Calculated properties

When MnCo4Te6 [R-3] (-3% biaxial strain in the (0001) plane) is calculated with HSE (remark: not the ground state; doubtful), the elastic strain energy is 8.425 meV atom⁻¹ and the mean in-plane stress σ∥ (positive = tensile) is -1.581 GPa.
We ran r²SCAN on Zn5HgSSe5 [R3] and found that its average electron effective mass is 0.12 m_e.
When CuBaOH [P4/nmm] is calculated with HSE, the calculated band gap is 0.0 eV.
When hexagonal diamond Si [P63/mmc] (+0.75% shear strain between [0001] and [1-100]) is calculated with DFT-LDA (remark: doubtful: the gap is so narrow that the bands may be inverted), the average electron effective mass is 0.27 m_e. As measured, unstrained Si (phase not stated) has an electron mass of 0.19 m_e (smallest effective mass).
We ran PET-OMat-S (machine-learned potential) on Eu2SnSeTe2 [Immm] (remark: without LO-TO splitting) and found that its highest-frequency Γ mode without LO–TO splitting is 128 cm⁻¹.
When Cd3Mg2STe4 [Cm] is calculated with GGA-PBEsol, the G_Hill is 13.57 GPa, the Hill Young's modulus EH is 36.74 GPa, the ν (Hill average) is 0.354, the longitudinal sound speed in the polycrystalline material is 3.504 km/s and the S-wave velocity of the polycrystalline material is 1.667 km/s.
We ran GGA-PBEsol on Mo2CoPtAl8 [R3] (-4.5% biaxial strain in the (10-10) plane) and found that its near-Fermi-level density of states (DOS, window half-width ≈ 0.4 eV) is 0.390 states/eV per atom, its elastic strain energy is 55.92 meV atom⁻¹ and its mean in-plane stress σ∥ (positive = tensile) is -13.39 GPa.
When HfCrN [P4/nmm] is calculated with PBEsol+DMFT, the calculated band gap is 0.0 eV.
When La2Pt8P [Amm2] (+1.6% uniaxial strain along [100]) is calculated with r²SCAN, the V/N is 19 Å3/atom.
When Mn5Fe [Cm] is calculated with r²SCAN, the a is 8.972 Å, the b-axis length is 2.449 Å, the c is 5.812 Å, the mass density is 8.878 g/cm³, the average distance from each atom to its closest neighbor is 2.401 Å and the β angle of the conventional unit cell is 104.5 deg.
When Rb2HfClBr5 [I4mm] is calculated with HSE, the mass density is 4.128 g/cm³, the average distance from each atom to its closest neighbor is 2.834 Å, the a is 7.676 Å, the c is 10.71 Å and the Hf-site bond length averaged over the 6 nearest neighbours is 2.577 Å.
When Mg2Sn2SbPAs2 [P1] is calculated with optB88-vdW, the calculated minimum direct band gap is 0.487 eV.
We ran OFR2 on La2Co2Si [R-3m] and found that its near-Fermi-level density of states (DOS, window half-width ≈ 0.2 eV) is 1.094 states/eV per atom.
When CdSnCl6 [R-3] is calculated with DD-r2SCANH, the calculated band gap is 4.3 eV.
We ran evGW@r2SCAN on BaSi2 [P4332] (remark: doubtful) and found that its calculated band gap is 0.3 eV. Measurements on BaSi2 (phase not stated) find a band gap of 1.3 eV (indirect, approximate).
We ran OFR2 on HfMnAu6 [C2/m] (+3.6% uniaxial strain along [010]) and found that its magnetic moment per atom is 0.5 μB/atom.